{"formula": "loss of neutral CO from AlCl₃(CO)⁻ to form AlCl₃⁻ in the gas phase", "xc": "ωB97M-V//ωB97X-D3(BJ)", "remark": "not checked against measurements", "dissociation energy at 0 K [eV]": 0.79}
{"formula": "gas-phase dissociation Ge(vinyl)3⁻ → Ge(vinyl)2⁻ + C2H3", "xc": "ωB97M-V//ωB97X-D3(BJ)", "remark": "not checked against measurements", "dissociation energy at 0 K [eV]": 2.97}
{"formula": "gas-phase dissociation GaMe2(AsH3)⁺ → GaMe(AsH3)⁺ + CH3", "xc": "ωB97M-V//ωB97X-D3(BJ)", "remark": "not checked against measurements", "dissociation energy at 0 K [eV]": 3.31}
{"formula": "the gas-phase dissociation IrI(CO)2⁺ → Ir(CO)2⁺ + I", "xc": "ωB97M-V//ωB97X-D3(BJ)", "remark": "not checked against measurements; a ground state's spin is unsure", "dissociation energy at 0 K [eV]": 2.17}
{"formula": "ZrHCl₂ + Cl⁺ dissociation channel of the isolated, rearranged ZrHCl₃⁺ ion", "xc": "ωB97M-V//ωB97X-D3(BJ)", "remark": "not checked against measurements", "dissociation energy at 0 K [eV]": 8.21}
{"formula": "gas-phase unimolecular decomposition of the CrOCl cation to CrCl + O⁺", "xc": "ωB97M-V//ωB97X-D3(BJ)", "remark": "not checked against measurements; a ground state's spin is unsure", "dissociation energy at 0 K [eV]": 9.14}
{"formula": "gas-phase dissociation GaCl(NMe3)⁺ → GaCl + NMe3⁺", "xc": "ωB97M-V//ωB97X-D3(BJ)", "remark": "not checked against measurements", "dissociation energy at 0 K [eV]": 0.57}
{"formula": "the gas-phase dissociation Pt(OH)⁻ → Pt + OH⁻", "xc": "ωB97M-V//ωB97X-D3(BJ)", "remark": "not checked against measurements; a ground state's spin is unsure", "dissociation energy at 0 K [eV]": 2.92}
{"formula": "gas-phase unimolecular decomposition of the GaF(NH₂) cation to Ga(NH₂) + F⁺", "xc": "ωB97M-V//ωB97X-D3(BJ)", "remark": "not checked against measurements", "dissociation energy at 0 K [eV]": 13.01}
{"formula": "gas-phase bond cleavage in ZrCl₃(O₂CH)⁻ yielding ZrCl₂(O₂CH) + Cl⁻", "xc": "ωB97M-V//ωB97X-D3(BJ)", "remark": "not checked against measurements", "dissociation energy at 0 K [eV]": 2.60}
{"formula": "the gas-phase dissociation AuCl(PH3)⁺ → AuCl⁺ + PH3", "xc": "ωB97M-V//ωB97X-D3(BJ)", "remark": "not checked against measurements", "dissociation energy at 0 K [eV]": 3.05}
{"formula": "gas-phase dissociation dmbd⁺ → CH3C(CH2)CCH2 + CH3⁺", "case": "parent molecule: 2,3-dimethyl-1,3-butadiene", "xc": "ωB97M-V//ωB97X-D3(BJ)", "remark": "not checked against measurements", "dissociation energy at 0 K [eV]": 5.19}
{"formula": "gas-phase dissociation BMe2(AsH3)⁺ → BMe2 + AsH3⁺", "xc": "ωB97M-V//ωB97X-D3(BJ)", "remark": "not checked against measurements", "dissociation energy at 0 K [eV]": 4.88}
{"formula": "gas-phase dissociation TeMe(NHMe)⁺ → TeMe⁺ + NHMe", "xc": "ωB97M-V//ωB97X-D3(BJ)", "remark": "not checked against measurements", "dissociation energy at 0 K [eV]": 2.91}
{"formula": "gas-phase dissociation RuMeCl3⁻ → RuCl3⁻ + CH3", "xc": "ωB97M-V//ωB97X-D3(BJ)", "remark": "not checked against measurements; a ground state's spin is unsure", "dissociation energy at 0 K [eV]": 1.56}
{"formula": "gas-phase dissociation CoCl2(OMe2)⁻ (in loosely held pieces) → CoCl2⁻ + Me2O", "xc": "ωB97M-V//ωB97X-D3(BJ)", "remark": "not checked against measurements", "dissociation energy at 0 K [eV]": 0.23}
{"formula": "gas-phase dissociation BMe(OH)⁻ → B(OH) + CH3⁻", "xc": "ωB97M-V//ωB97X-D3(BJ)", "remark": "not checked against measurements", "dissociation energy at 0 K [eV]": 2.41}
{"formula": "OH⁺ formation by elimination of neutral TiCl₂(OH) from gas-phase TiCl₂(OH)₂⁺", "xc": "ωB97M-V//ωB97X-D3(BJ)", "remark": "not checked against measurements", "dissociation energy at 0 K [eV]": 6.64}
{"formula": "bond cleavage in gaseous SeF₄⁻ yielding SeF₃⁻ and a neutral F atom", "xc": "ωB97M-V//ωB97X-D3(BJ)", "remark": "not checked against measurements", "dissociation energy at 0 K [eV]": 2.94}
{"formula": "the gas-phase dissociation MoCpCl(CO)⁻ → MoCpCl⁻ + CO", "xc": "ωB97M-V//ωB97X-D3(BJ)", "remark": "not checked against measurements", "dissociation energy at 0 K [eV]": 1.81}
{"formula": "gas-phase dissociation SiMe2(nPr)⁺ → SiMe2⁺ + nPr", "xc": "ωB97M-V//ωB97X-D3(BJ)", "remark": "not checked against measurements", "dissociation energy at 0 K [eV]": 4.30}
{"formula": "gas-phase dissociation Ir(Me-amd)(C2H4)2⁺ → Ir(Me-amd)(C2H4)⁺ + C2H4", "case": "Me-amd: N,N'-dimethylacetamidinato", "xc": "ωB97M-V//ωB97X-D3(BJ)", "remark": "not checked against measurements", "dissociation energy at 0 K [eV]": 1.69}
{"formula": "the gas-phase dissociation MoClBr⁺ → MoCl⁺ + Br", "xc": "ωB97M-V//ωB97X-D3(BJ)", "remark": "not checked against measurements", "dissociation energy at 0 K [eV]": 2.64}
{"formula": "SiH₃ elimination from gaseous Al(SiH₃)Cl⁺ yielding AlCl⁺", "xc": "ωB97M-V//ωB97X-D3(BJ)", "remark": "not checked against measurements", "dissociation energy at 0 K [eV]": 3.48}